Computed values

| Formula | Symmetry | Theory | Remark | E_form [eV per atom] |
|---|---|---|---|---|
| Ta2Ru3 | C2/m | DFT (r2SCAN) | - | -0.2 |
| ordered Ba0.5Ca0.5Se0.5Te0.5 | Cm | DFT (PBEsol) | - | -1.8 |
| CrTi3C2N2 | P-6m2 | DFT (r2SCAN) | - | -0.7 |
| PbCd2SeTe2 | Cm | PET-OMAD-S (machine-learned potential) | - | -0.3 |
| SrLi2Pt | Cmcm | r²SCAN+SOC | doubtful: it includes the strain energy of another functional's geometry | -0.5 |
| LiAg6Al | P4/mmm | DFT (r2SCAN) | - | -0.1 |
| HfPtNi2Al4 | R3m | hybrid DFT (HSE06) | - | -0.7 |
| ordered ScSi1.5Ge0.5 | Pm | rev-vdW-DF2 | doubtful: it includes the strain energy of another functional's geometry | -0.6 |
| ordered Hg0.2Zn0.8S0.2Se0.8 | R3m | hybrid DFT (HSE06) | - | -0.7 |
| Zr2GaB | R-3m | PBEsol+SOC | - | -0.5 |
| ordered Mg0.25Cd0.5Zn0.25S | P-42m | DFT (PBEsol) | - | -0.9 |
| L12 Cu3Ag | Pm-3m | DFT (r2SCAN) | - | 0.1 |
| NaAuSe | Cmcm | DFT (r2SCAN) | - | -0.7 |
| TiTaCr | Imma | DFT (PBEsol) | - | 0.0 |
| Hf4Pd | I4/mmm | DFT (PBEsol) | - | -0.3 |
| WNi3AlGa | P4mm | DFT (r2SCAN) | - | -0.3 |